MACE-MPA-0 (machine-learned potential) predicts that KSr2AsCl2 (P-6m2) has a bulk modulus of 22 GPa.
DFT (PBEsol) predicts that TiWC2 (P4/mmm) has a bulk modulus of 339 GPa.